Calculated properties

Task: estimate the r2SCAN+rVV10 result for monoclinic BaS2 (space group C2/c).
Answer: thermal pressure coefficient at 300 K (r2SCAN) 1.54 MPa/K

Q: What does r2SCAN give for tetragonal MgH2?
A: The thermal pressure coefficient at 300 K (r2SCAN) is 1.12 MPa/K.

Task: estimate the r2SCAN result for cubic Sc2CuHg (space group Fm-3m).
Answer: thermal pressure coefficient at 300 K (r2SCAN) 3.69 MPa/K

Q: What does r2SCAN give for PbFCl-type LaSeF?
A: The thermal pressure coefficient at 300 K (r2SCAN) is 3.70 MPa/K.

Q: What does r2SCAN give for CaWO4 (space group I41/a)?
A: The thermal pressure coefficient at 300 K (r2SCAN) is 2.94 MPa/K.